Computed values

Within ωB97X-D3(BJ), gaseous RhO(OH)2⁺ (triplet, cation of: dihydroxooxorhodium) (remark: a ground state's spin is unsure) is found to have a ZPE of 0.837 eV, a lowest harmonic frequency of 202 1/cm and a highest harmonic vibrational frequency of 3709 1/cm.

As on Hf's site in monoclinic HfO2 [P21/c] (charge -2, spin 1/2, about C1 symmetry, nucleus: O with 3 Hf at 2.05 to 2.15 Å, 2.95 Å from the atom with the most spin) was studied in hybrid DFT (HSE06) (remark: this charge is never the stable one), where its isotropic ¹⁷O hyperfine constant A_iso equals -12.3 MHz, its ¹⁷O anisotropic hfi parameter (A∥ − a)/2 equals -1.85 MHz, its ¹⁷O quadrupole coupling constant equals 1.05 MHz, its quadrupolar asymmetry parameter ηQ equals 0.35, its Voronoi atomic spin population ρ equals 0.021 electrons and its spin-up minus spin-down s occupation in the atom's PAW sphere equals 0.001 electrons.

the gas-phase reaction PbH4 → PbH2 + H2 was studied in ωB97M(2)//PBE0-D3(BJ) (remark: not checked against measurements), where its ΔH‡ (298 K), one step equals 176.4 kJ/mol.

Within rev-vdW-DF2, an ordered monolayer of the phosphonic acid C6H7O3P (R-PO(OH)2 → RPO3H* + ½ H2, R = phenyl) on bare Ta(110) (3.72 molecules per nm², 2 per cell) (remark: not checked against measurements) is found to have a SAM formation energy per molecule vs the unfunctionalized surface and gas-phase precursor (negative if exothermic) of -3.34 eV, an area-normalised energy of reaction between the uncoated substrate and the vapour (negative when exothermic) of -12.5 eV/nm² and a bare-substrate work function of 4.98 eV.

Within r²SCAN+rVV10, the reaction Si2H6(g) → SiH3* + SiH3* (dissociative adsorption) at two neighbouring atoms of a step's edge (bare Si and bare Si) on otherwise H-covered Si(001)-(2×1) with SB steps (nonrebonded) (slab model with a 4.73 nm² lateral cell) is found to have a minimum length of the two newly formed Si-Si bonds in the product state of 2.35 Å and a maximum length of the two newly formed Si-Si bonds in the product state of 2.35 Å.

Within DLPNO-CCSD(T)/CBS//B3LYP-D4 plus ωB97M-V/SMD solvation with no outer waters, the aqueous half-reaction [SnF(OH)4(H2O)]⁻ + 2 H⁺ + 2 e⁻ ⇌ [SnF(OH)2]⁻ + 3 H2O (remark: the same calculation in ωB97M-V/SMD missed its lab check; the method's mean absolute error on like measurements is 0.29 V) is found to have a standard potential E° vs. SHE of 0.24 V.

the GaCl2(CO) + Cl⁻ channel of DEA to gaseous GaCl3(CO) was studied in PBE0-D3(BJ)//ωB97X-D3(BJ) (remark: not checked against measurements), where its 0 K thermochemical threshold energy equals 0.69 eV.

the surface step CH3NC(CH3)O* + O* → CH3C(O)NCH2* + OH* on the (10-15) face of ruthenium was studied in optB88-vdW//rev-vdW-DF2 (remark: not checked against measurements), where its reaction energy at infinite separation of the adsorbed species equals 0.42 eV.

the gas-phase reaction Al(CH3O)Cl2 → AlHCl2 + HCHO was studied in r²SCAN+rVV10//PBE0-D3(BJ) (remark: the same calculation in ωB97M-V missed its lab check on main-group barriers; the saddle lies below the separated products), where its enthalpy of activation at 298 K for a single step equals 173.1 kJ/mol.

the Σ25 (534)[11-2] symmetric tilt grain boundary in rock-salt TiN was studied in DFT (r2SCAN) (remark: not checked against measurements), where its interfacial work of separation equals 3.37 J/m².

Within PBE0-D3(BJ)//ωB97X-D3(BJ), the gas-phase dissociative ionization e⁻ + Ti(OiPr) → Ti⁺ + OiPr + 2 e⁻ (remark: not checked against measurements; a ground state's spin is unsure) is found to have a 0 K thermochemical threshold energy of 10.62 eV.

Within binary-encounter-Bethe (BEB) theory on Hartree-Fock orbitals with an ωB97M-V threshold, gaseous PtCl(CO)2 (name: dicarbonylchloroplatinum) (remark: not checked against measurements; Hartree-Fock's electronic state may differ from DFT's) is found to have a total EI cross section (70 eV) of 13.1 Å², a total EI cross section (100 eV) of 13.1 Å², a total EI cross section (200 eV) of 10.9 Å², a total EI cross section (500 eV) of 6.69 Å² and a total EI cross section (1000 eV) of 4.13 Å².

amorphous Si3N4 with 4.3 NH2 and 4.3 NH per nm² was studied in r²SCAN+rVV10 (remark: one small patch, and a learned potential made the glass; the surface is metastable, as it has a lower form; a thin slab's edges, which may be those of its other face), where its valence band maximum relative to vacuum equals -4.51 eV.

the gas-phase oxidative addition NbCp(CO)3 + Si2H6 → Nb(SiH3)2Cp(CO)3 was studied in transition-state theory with Eckart tunneling on ωB97M-V//ωB97X-D3(BJ) (remark: this method missed its lab check on rates; overstated, as the saddle lies below the reactants; may be far slower at low pressure), where its log10(k∞/cm³ molecule⁻¹ s⁻¹) at 100 °C equals -13.4, its log10(k∞/cm³ molecule⁻¹ s⁻¹) at 200 °C equals -13.8, its log10(k∞/cm³ molecule⁻¹ s⁻¹) at 300 °C equals -14.0 and its log10(k∞/cm³ molecule⁻¹ s⁻¹) at 400 °C equals -14.1.

the reaction CH2CHCHC* → CHCHCHC* + H* on Co/Si-terminated CoSi(100) was studied in harmonic transition-state theory on rev-vdW-DF2 (remark: this method missed its lab check on barriers), where its log10 of the forward rate coefficient in s⁻¹ at 200 °C equals 9.8, its log10 of the forward rate coefficient in s⁻¹ at 300 °C equals 10.3, its log10 of the forward rate coefficient in s⁻¹ at 400 °C equals 10.7 and its log10 of the reverse rate constant in s⁻¹ at 300 °C, per site at unit coverages equals 9.0.

Within LAK + Landauer transport, an Ni-rich APB in CsCl-structure NiAl, boundary plane (1 0 0), APB vector 1/2[1 -1 1] (remark: the same calculation in r2SCAN missed its lab check on pure metals' clean boundaries) is found to have a RA product of 0.393 fΩ m², a mean electron reflection probability of 27.8 % and a G/A (Landauer) of 0.7063 ×10¹⁵ S/m².